Simulation summary

| formula | space group | system | functional | magnetic moment per atom [μB/atom] |
|---|---|---|---|---|
| monoclinic CdCr$_{4}$O$_{7}$ | C2/c | - | r2SCAN | 1.00 |
| CuSn3O4 | - | sheet, +6% uniaxial strain in its plane, at right angles to a shortest lattice vector | revPBE | 0.07 |